Calculated properties

Crystal; System; Functional; Remark; ν_imag of O, frozen host, lowest of three modes [cm^-1]; Vibrational wavenumber of O in the frozen host (intermediate of three modes) [cm^-1]; Oxygen vibrational wavenumber in the fixed host (highest of three modes) [cm^-1]
single O atom inserted into amorphous Zr41Si11N48; in one cell, at the highest saddle of the easiest endless path, with nearby atoms Zr 2.04, Zr 2.06, Si 2.36 Å away; r²SCAN; a learned potential made the glass; 153; 433; 503